- γ′-Pt3Al: r²SCAN shear modulus 100 GPa, Young's modulus 265 GPa
- Zr4O in P63/mmc, no. 194: r²SCAN shear modulus 54 GPa, Young's modulus 142 GPa
- La16Ga8AsN23 in P2, no. 3: r2SCAN+rVV10 shear modulus 54 GPa, Young's modulus 142 GPa
- HAsO3 in P1, no. 1: r2SCAN+D4 shear modulus 38 GPa, Young's modulus 98 GPa
- D03 Ta3W: r²SCAN shear modulus 75 GPa, Young's modulus 202 GPa
- Ba24Ir(BO3)8P7 in P-3m1: r²SCAN shear modulus 30 GPa, Young's modulus 74 GPa
- Cs3ZnVSe5 in C2/m, no. 12: r2SCAN+rVV10 shear modulus 5 GPa, Young's modulus 14 GPa
- SrLa15Ni8O24F16 in P1, no. 1: r2SCAN+U shear modulus 48 GPa, Young's modulus 125 GPa
- Ti10Mo6N15 in Im-3m: r²SCAN shear modulus 179 GPa, Young's modulus 451 GPa
- AgCuAl2S4 in I-4, no. 82: r2SCAN+rVV10 shear modulus 27 GPa, Young's modulus 74 GPa
- D03 FeCo3: r²SCAN shear modulus 103 GPa, Young's modulus 264 GPa
- Ba2PdGe in P21/m, no. 11: r²SCAN shear modulus 11 GPa, Young's modulus 29 GPa
- Mg5TeSe3S in R-3m, no. 166: r²SCAN shear modulus 42 GPa, Young's modulus 104 GPa
- BaAlSi in P63/mmc, no. 194: r²SCAN shear modulus 41 GPa, Young's modulus 97 GPa
- Y26Ni5Co9Si13I25 in R3, no. 146: r²SCAN shear modulus 13 GPa, Young's modulus 32 GPa
- SrAg2O4 in P42/mmc, no. 131: r²SCAN shear modulus 28 GPa, Young's modulus 72 GPa
- AgNbO3 in P21/c: r²SCAN shear modulus 39 GPa, Young's modulus 105 GPa
- Sr2LaSc4Sb4S3 in I4/mmm, no. 139: r²SCAN shear modulus 39 GPa, Young's modulus 98 GPa
- NbPt2Zn in I4/mmm, no. 139: r²SCAN shear modulus 60 GPa, Young's modulus 165 GPa
- CaAg9Au17 in Imm2, no. 44: r²SCAN shear modulus 21 GPa, Young's modulus 60 GPa
- Hf2GaGe in Pmma, no. 51: r²SCAN shear modulus 71 GPa, Young's modulus 181 GPa
- ZnGaAlTiN4 in Pc, no. 7: r²SCAN shear modulus 87 GPa, Young's modulus 225 GPa
- GdCu18In9Ga8O36 in P3m1, no. 156: r²SCAN shear modulus 47 GPa, Young's modulus 127 GPa
- LaPt2Au3 in Imm2, no. 44: DFT-LDA shear modulus 59 GPa, Young's modulus 158 GPa